We ran DSH on K2SnAs2 (space group Ibam) and found that its calculated smallest direct gap is 2.107 eV.
When Sc2Hf2Pd9Pt3 (space group I4/mmm, tetragonal) is calculated with PBEsol, the calculated electronic band gap is 0.00 eV.
When SnSSe (space group P6_3mc, hexagonal) is calculated with rev-vdW-DF2, the hole effective mass (harmonic mean over directions) is 0.821 m0.
When Mn3CoGa4 (space group P4/mmm, tetragonal) is calculated with r2SCAN (remark: doubtful), the DOS near EF (about ±0.2 eV) is 0.507 states/eV per atom, the spin polarization near the Fermi level is -25.23 % and the maximum local spin moment is 3.429 μ_B.
When Co2Cu4Al (space group R3m) is calculated with PET-OMat-S (machine-learned potential), the average volume per atom is 11.9 Å^3/atom.
We ran PBEsol on RbErS2 (space group R-3m) (-1% uniaxial strain along [1-100]) and found that its maximum local spin moment is 2.731 μ_B, its strain energy is -8.972 meV/atom and its uniaxial normal stress (compression negative) is -0.172 GPa.
When PdAu2F5 (space group C2/m, monoclinic) (+1% uniaxial strain parallel to [100]) is calculated with r2SCAN+D3(BJ), the unit-cell parameter a is 6.656 Å, the c lattice constant is 4.192 Å, the theoretical density is 8.097 g/cc, the mean nearest-neighbour distance is 2.043 Å and the average Poisson strain is -0.386 %.
We ran PBEsol on Si2GeC3 (space group Cm, monoclinic) and found that its calculated smallest direct gap is 1.527 eV.
We ran r2SCAN on LaSn2BiO6 (space group R-3, rhombohedral) (+1% uniaxial strain parallel to [11-20]) and found that its c lattice constant is 13.99 Å, its theoretical density is 6.766 g/cc, its mean nearest-neighbour distance is 2.173 Å, its shortest bond length from Sn to its first coordination sphere is 2.224 Å, its longest center-to-vertex distance in the Sn coordination polyhedron is 2.247 Å and its average Poisson strain is -0.361 %.
When Cs2La2Bi2S (space group I4/mmm) (on the lattice of Cs2Lu2Bi2S) is calculated with HSE06, the calculated electronic band gap is 0.00 eV.
We ran PBEsol on LaFe2Sn (space group P6_3/mmc, hexagonal) and found that its average volume per atom is 20.7 Å^3/atom.
When MnCo4Ga3 (space group Pmmm, orthorhombic) is calculated with r2SCAN (remark: doubtful), the average volume per atom is 11.8 Å^3/atom.
When HfTiCr4 (space group Pmma) (-4.5% uniaxial strain along [100]) is calculated with r2SCAN+rVV10, the average volume per atom is 13.6 Å^3/atom.
We ran r2SCAN on Ca2NbO4 (space group I4/mmm) and found that its average volume per atom is 13.5 Å^3/atom.
When MgRuCuZn (space group Pmmm) is calculated with PBEsol, the enthalpy of formation is -0.04 eV atom⁻¹.
We ran HSE06 on CsSrCaO6I (space group R3, rhombohedral) and found that its effective mass of electrons is 0.58 m0.
When B3N2As (space group Fmm2, orthorhombic) is calculated with r2SCAN+D3(BJ), the DOS near EF (about ±0.2 eV) is 0.103 states/eV per atom.
We ran PBEsol+D3 on C6H28N6S6Pb2 (space group P-1) (remark: doubtful: it includes the strain energy of another functional's geometry) and found that its enthalpy of formation is -0.30 eV atom⁻¹.
When YIrFeB2 (space group I-4m2, tetragonal) is calculated with MACE-MPA-0 (machine-learned potential), the enthalpy of formation is -0.55 eV atom⁻¹.
When orthorhombic Ni2Si ((100)-plane biaxial strain: -0.75%) is calculated with PBEsol, the calculated electronic band gap is 0.00 eV. In the lab, unstrained Ni2Si (Pnma) shows a band gap of 0 eV (metallic, no gap).
When Zr2Ti2CN3 (space group R3m, rhombohedral) (uniaxially strained by +2.4% along [0001], zero transverse strain) is calculated with r2SCAN, the DOS near EF (about ±0.2 eV) is 0.350 states/eV per atom, the strain energy is 8.903 meV/atom and the uniaxial normal stress (compression negative) is 10.97 GPa.
When Fe2Si (space group P-3m1, trigonal) ((0001)-plane biaxial strain: +0.5%) is calculated with MACE-MPA-0 (machine-learned potential), the average volume per atom is 11.0 Å^3/atom.
When Ba3BiAs4 (space group Immm, orthorhombic) (+0.75% uniaxial strain parallel to [001]) is calculated with r2SCAN+SOC, the DOS near EF (about ±0.2 eV) is 0.378 states/eV per atom.
When MnSO4 (space group Cmcm) is calculated with PBEsol, the lowest Γ-point phonon frequency excluding acoustic modes (imaginary reported as negative) is 91.24 cm-1.
We ran AM05+U on Sr3NiO4 (space group Pm-3m, cubic) (in the unit cell of Sr3PbO4) (remark: doubtful) and found that its effective mass of electrons is 1.83 m0.
We ran PET-OMat-S (machine-learned potential) on LaCu2Ga2 (space group P4/nmm, tetragonal) and found that its enthalpy of formation is -0.45 eV atom⁻¹.
We ran r2SCAN on Cd6S2SeTe3 (space group Cm) (+2% biaxial strain in the (001) plane, other dimensions held) and found that its mean nearest-neighbour distance is 2.688 Å, its shortest bond length from Te to its first coordination sphere is 2.817 Å and its longest center-to-vertex distance in the Te coordination polyhedron is 2.902 Å.
We ran r2SCAN on monoclinic Gd2O3 (space group C2/m) (remark: doubtful) and found that its hole effective mass (harmonic mean over directions) is 1.635 m0.
We ran PBEsol on Ra2SH2 (space group I4/mmm) and found that its index of refraction at 193 nm is 1.670, its optical extinction coefficient at a wavelength of 193 nm is 1.827, its static refractive index n(0) averaged over directions is 2.284 and its refractive index difference ne − no is 0.031.
We ran PBEsol on InAl5SbAs5 (space group P3m1, trigonal) and found that its calculated smallest direct gap is 0.506 eV.
When K2NiPbO4 (space group P2/m, monoclinic) (AFM, alternating (010) planes) is calculated with GAM (remark: doubtful: it includes the strain energy of another functional's geometry), the energy with respect to the ferromagnetically initialized state is 9.30 meV per Ni atom.
We ran PBEsol+DMFT on Co3Ni4 (space group I4/mmm, tetragonal) (+1.6% uniaxial strain parallel to [001]) and found that its long-time d-shell moment in the paramagnet (maximum over sites) is 1.037 μ_B, its maximum equal-time d-shell moment is 1.660 μ_B and its quasi-particle mass in units of the bare band mass is 2.339.